Computed values

Pb2Ni3F10 [C2/m] was studied in PBE+U, where its length of lattice vector a equals 18.63 Å, its b-axis length equals 5.935 Å, its c-axis lattice parameter equals 7.697 Å and its cell angle beta (conventional cell) equals 111.3 °.
Within r2SCAN, monoclinic Hf1 Nb2 O8 Ti1 [Pm] (under 2 GPa) is found to have a length of lattice vector a of 4.785 Å, a b-axis length of 3.031 Å, a c-axis lattice parameter of 9.556 Å, a crystal density of 6.471 g/cm^3, a nearest-neighbor distance averaged over all atoms of 1.989 Å and a shortest O–X distance (X in the first shell) of 1.943 Å.